Formula  Space group  Theory  Result
Ti2Mo  C2/m  PBEsol  density of states within about 0.2 eV of the Fermi energy 1.170 states/eV per atom
TaRhCu4  F-43m  r²SCAN  calculated energy gap 0.00 eV